DFT results

Tl7Bi (I4/mmm) by derived from the RPA on formation and cohesion (on r2SCAN's orbitals) => compound formation energy per thallium atom in the random phase approximation 0.00 eV
Fe3Ni4Al (I4/mmm) by PBEsol with spin-orbit coupling, self-consistent => self-consistent PBEsol magnetocrystalline anisotropy constant K -0.14 MJ/m³, MCA energy per magnetic atom in PBEsol with self-consistent spin-orbit coupling -0.012 meV
Hf3ZrN (Cm, No. 8) by r2SCAN => formation enthalpy -0.8 eV per atom
AgHg2InSe4 (I-42m, No. 121) by r2SCAN+rVV10 => ρ 6.89 g/cc, energy relative to competing phases 13 meV atom⁻¹, atomisation energy per atom 2.63 eV per atom